transition-state theory on optB88-vdW//r²SCAN+rVV10 predicts that trimethoxy(phenyl)silane adsorbed on amorphous SiO₂ with a methylated surface, used as a model of SiOCH, having 2.8 Si-CH₃ and 1.4 OH per square nanometer (1.45 nm² supercell, gas pressure 10 Pa) (remark: not checked against measurements; one patch of a glass that a learned potential made; the slab may have a lower form) has a log10 of the equilibrium fractional coverage by the intact molecule, ignoring reactions (250 °C) of -2.8. transition-state theory on rev-vdW-DF2//r²SCAN+rVV10 gives tricarbonyl(trimethylenemethane)ruthenium adsorbed on a full inhibitor layer of ethanethiol (bound by EtSH → C2H5S* + ½ H2; 5.0 per nm²) on clean TiN(100) (1.78 nm² supercell, gas pressure 10 Pa) (remark: not checked against measurements; its electronic state is in doubt; with estimated vibrations) a log10 of the equilibrium fractional coverage by the intact molecule, ignoring reactions (250 °C) of -11.0. transition-state theory on optB88-vdW//r²SCAN+rVV10 predicts that dichlorobis(cyclopentadienyl)hafnium adsorbed on non-crystalline Al₂O₃ with 7.2 surface OH groups per square nanometer (1.11 nm² supercell, gas pressure 10 Pa) (remark: not checked against measurements; one patch of a glass that a learned potential made; the slab has a lower form) has a log10 of the equilibrium fractional coverage by the intact molecule, ignoring reactions (250 °C) of -1.2. transition-state theory on HSE06-D3(BJ)//r²SCAN+rVV10 gives benzoic acid adsorbed on non-crystalline Si₃N₄ with 4.3 surface NH₂ and 4.3 surface NH per square nanometer (1.16 nm² supercell, gas pressure 10 Pa) (remark: not checked against measurements; one patch of a glass that a learned potential made; the slab has a lower form) a log10 of the equilibrium fractional coverage by the intact molecule, ignoring reactions (250 °C) of -2.5. transition-state theory on rev-vdW-DF2//r²SCAN+rVV10 predicts that HfCl4 adsorbed on a full inhibitor layer of methanesulfonic acid (bound by MeSO3H + OH* → CH3SO3* + H2O; 4.2 per nm²), less one molecule per cell, on non-crystalline HfO₂ with 6.7 surface OH groups per square nanometer (1.19 nm² supercell, gas pressure 10 Pa) (remark: not checked against measurements; one patch of a glass that a learned potential made; the reference layer relaxed to a lower form; with estimated vibrations) has a log10 of the equilibrium fractional coverage by the intact molecule, ignoring reactions (250 °C) of -4.7. transition-state theory on r²SCAN+rVV10 predicts that bis(acetylacetonato)dioxomolybdenum adsorbed on a full inhibitor layer of aniline (bound by aniline → C6H6N* + ½ H2; 2.6 per nm²), less one molecule per cell, on bare Mo(110) (1.54 nm² cell, gas at 10 Pa) (remark: not checked against measurements; with estimated vibrations) has a log10 of the equilibrium fractional coverage by the intact molecule, ignoring reactions (250 °C) of 0.0. transition-state theory on rev-vdW-DF2//r²SCAN+rVV10 predicts that H2 adsorbed on a full inhibitor layer of 3-hexyne (bound by hexyne → C6H9* + ½ H2; 2.7 per nm²) on Cu (111), bare (1.48 nm² supercell, gas pressure 10 Pa) (remark: r2SCAN+rVV10 missed its lab check on layers' densities and losses) has a log10 of the equilibrium fractional coverage by the intact molecule, ignoring reactions (250 °C) of -8.5. transition-state theory on rev-vdW-DF2//r²SCAN+rVV10 gives tricarbonyl(trimethylenemethane)ruthenium adsorbed on a full inhibitor layer of (dimethylamino)trimethylsilane (bound by SiMe3(NMe2) + H* → SiC3H9* + C2H7N; 3.4 per nm²) on non-crystalline InGaZnO₄ with 6.9 surface OH groups per square nanometer (1.16 nm² supercell, gas pressure 10 Pa) (remark: not checked against measurements; one patch of a glass that a learned potential made; the slab has a lower form; with estimated vibrations) a log10 of the equilibrium fractional coverage by the intact molecule, ignoring reactions (250 °C) of -10.9. transition-state theory on r²SCAN+rVV10 predicts that bis(ethylcyclopentadienyl)ruthenium adsorbed on a full inhibitor layer of pentanenitrile (bound by BuCN → C5H8N* + ½ H2; 2.5 per nm²) on bare Ru(0001) (1.57 nm² cell, gas at 10 Pa) (remark: not checked against measurements; with estimated vibrations) has a log10 of the equilibrium fractional coverage by the intact molecule, ignoring reactions (250 °C) of -6.0. transition-state theory on r²SCAN+rVV10 gives MoOF4 adsorbed on bare Co(0001) (0.84 nm² cell, gas at 10 Pa) (remark: the adsorbed molecule has a nearly broken bond) a log10 of the equilibrium fractional coverage by the intact molecule, ignoring reactions (250 °C) of 0.0. transition-state theory on r²SCAN+rVV10 predicts that MoO2Cl2 adsorbed on non-crystalline Ta₂O₅ with 4.7 surface OH groups per square nanometer (1.27 nm² supercell, gas pressure 10 Pa) (remark: not checked against measurements; includes a surface proton's move; one patch of a glass that a learned potential made; the slab has a lower form) has a log10 of the equilibrium fractional coverage by the intact molecule, ignoring reactions (250 °C) of 0.0. transition-state theory on HSE06-D3(BJ)//r²SCAN+rVV10 gives MoCl5 adsorbed on a full inhibitor layer of aniline (bound by aniline + OH* → C6H6N* + H2O; 4.2 per nm²), less one molecule per cell, on Cu2O(100) with 5.6 bridging OH per nm² (a model of copper's native oxide) (1.43 nm² cell, gas at 10 Pa) (remark: not checked against measurements; its electronic state is in doubt; the adsorbed precursor is ionized, so this holds only at about one per cell; with estimated vibrations) a log10 of the equilibrium fractional coverage by the intact molecule, ignoring reactions (400 °C) of 0.0.